HSE06-D3(BJ)//r2SCAN+rVV10 with a ωB97M-V cluster correction predicts that the etch step (*O)2SiF2 + PF5(g) → (*O)SiF3 + *OPF4 (PF5 breaking the Si-O back bond) on α-quartz SiO2(0001) with 9.7 geminal silanols per nm² (1.44 nm² cell) (remark: r2SCAN+rVV10 missed its lab check on barriers) has an activation energy from the adsorbed state of 3.04 eV, a barrier height relative to the separated reactants of 2.65 eV, an energy barrier for the reverse reaction of 0.45 eV and an overall activation barrier ΔE‡ (largest uphill difference between any state and a subsequent one) of 3.04 eV.
r2SCAN+rVV10 predicts that the etch step (*Si)3Si• + SF6(g) → (*Si)3SiF + SF5(g) (the dangling bond taking F from SF6) on H-terminated Si(111) (one H per surface Si atom) (1.15 nm² surface cell) (remark: this method missed its lab check on barriers; semilocal DFT tends to lower or remove radicals' barriers) has an activation energy from the adsorbed state of 0.32 eV, a barrier height relative to the separated reactants of 0.14 eV, a reverse barrier from the adsorbed products of 1.92 eV and an overall activation barrier including desorption (largest uphill energy difference from any state to a later one) of 0.32 eV.